DFT results

formula, space group, case, method, remark, result
Fe3N2, I4/mmm, -0.75% uniaxial strain along [100], BEEF-vdW, not the ground state, D(E) averaged from about 0.4 eV below to about 0.4 eV above EF 1.106 states/eV per atom; largest atomic spin magnetic moment 2.461 μ_B; strain energy 0.724 meV per atom; tension-positive uniaxial stress -1.637 GPa
Y2ZnAl3, P63/mmc, -, WC, -, D(E) averaged from about 0.4 eV below to about 0.4 eV above EF 0.640 states/eV per atom
ordered TiSi0.25Ge0.75, "Cm, #8", -, r2SCAN, -, D(E) averaged from about 0.4 eV below to about 0.4 eV above EF 0.486 states/eV per atom; maximum zone-centre vibrational frequency of the computational cell 384.9 cm⁻¹; mixing energy relative to TiSi and TiGe in the Cmcm structure 8.635 meV per atom
Bi8Pd3Rh, C2/m, -, r2SCAN+D3(BJ)-ATM, -, D(E) averaged from about 0.4 eV below to about 0.4 eV above EF 0.364 states/eV per atom
ordered Hf0.25Zr0.75AuAl, "Imm2, #44", -, r2SCAN, "doubtful: the cells may differ in a second way, such as a distortion that only some of them made, so their differences needn't come from the stated change", D(E) averaged from about 0.4 eV below to about 0.4 eV above EF 0.330 states/eV per atom; maximum zone-centre vibrational frequency of the computational cell 362.4 cm⁻¹
Y6C3Se2S, "C2/m, #12", -, LDA, -, D(E) averaged from about 0.4 eV below to about 0.4 eV above EF 0.149 states/eV per atom
SrMg2InSn, "Fmm2, #42", -, PBEsol, -, D(E) averaged from about 0.4 eV below to about 0.4 eV above EF 0.295 states/eV per atom
KTiF2BrCl, "I4/mmm, #139", -, PBEsol, -, D(E) averaged from about 0.4 eV below to about 0.4 eV above EF 0.401 states/eV per atom; spin polarisation in the vicinity of the Fermi level 96.12 %; G_VRH 22.79 GPa; polycrystalline Young's modulus (Hill) 59.14 GPa; maximum zone-centre vibrational frequency of the computational cell 479.6 cm⁻¹; largest atomic spin magnetic moment 0.774 μ_B